Calculated properties

compound, space group, method, remark, formation energy [eV per atom], experiment
dinickel silicide, "P-62m, no. 189", MS2, doubtful: it includes the strain energy of another functional's geometry, -0.5, "Ni2Si (orthorhombic, Pnma): formation enthalpy -34.1 kcal/mol (298 K)"
Ti2TaGeSi5, C2, OFR2, -, -0.5, -
Hf2Ti2CN3, "Cmmm, no. 65", GAM, -, -0.8, -
BeHg2Zn2Te5, "R3m, no. 160", r2SCAN+D3(BJ)-ATM, doubtful: it includes the strain energy of another functional's geometry, -0.3, -
Rb4H4TeSSe2, "Cm, no. 8", optB88-vdW, -, -0.7, -
Sc2RhPt, P4/mmm, RPA@r2SCAN, -, -1.1, -
Sr2ZnCuO4, Amm2, SevenNet-0 (machine-learned potential), -, -1.9, -
In4GaP2Sb3, R3m, hybrid DFT (HSE06), -, -0.2, -
TaTiN2, "Pmc2_1, no. 26", OFR2, -, -1.2, -
Ir3Au, "R-3m, no. 166", MACE-MPA-0 (machine-learned potential), -, 0.2, -
HfZrLiZn, "P4mm, no. 99", DFT (LDA), doubtful: it includes the strain energy of another functional's geometry, 0.1, -
Mg3ZnO4, Pmmm, DFT-PBEsol, -, -2.4, -
In3P2Bi, I-4m2, PET-OMat-S (machine-learned potential), -, -0.1, -
MgHg2ZnSe4, "P-42m, no. 111", hybrid DFT (HSE06), -, -0.7, -
PbCdSn2Se4, "C2/m, no. 12", DFT-PBEsol, -, -0.5, -
SrCaZnGa, "Amm2, no. 38", AM05, -, -0.3, -